DFT results

orthorhombic ordered InP0.4As0.6 (space group F222), S dopant on an As site (site 2 of 2), 1 of 9 replaced
functional: vdW-DF2
calculated gap between filled and empty levels: 0.000 eV

hexagonal BaIr (space group P63/mmc), Pt dopant on an Ir site (site 1 of 2), 1 of 16 replaced
functional: PET-OMAD-S (machine-learned potential)
substitution energy: -0.85 eV

orthorhombic VCrB2 (space group Amm2), W dopant on a vanadium site, 1 of 7 replaced
functional: r2SCAN meta-GGA
substitution energy: 1.17 eV

orthorhombic CdNiF4(010) slab (space group Cmmm), 10.4 Å thick layer
functional: r2SCAN+rVV10
remark: doubtful: it includes the strain energy of another functional's geometry
surface energy: 0.70 J/m2

4H-Ag(11-20) slab, 8.6 Å thick layer
functional: DFT-LDA
remark: doubtful
density of states within about 0.2 eV of the Fermi level: 0.148 states/eV per atom

Ti3C2N (space group Immm), (010) surface, 8.5 Å film
functional: r2SCAN-L
work function: 3.66 eV

monoclinic NaAuCo2O4 (space group C2/m)
functional: HSE06 hybrid DFT
remark: doubtful: the k-points may have missed a band edge, or a crossing of bands
calculated band gap: 2.52 eV

tetragonal Co2PdNi2(110) slab (space group I4/mmm), 7.2 Å thick layer
functional: HSE06 hybrid DFT
remark: doubtful: the cells may be in different spin or electronic states, so their differences needn't come from the stated change
magnetic moment: 1.20 μB/atom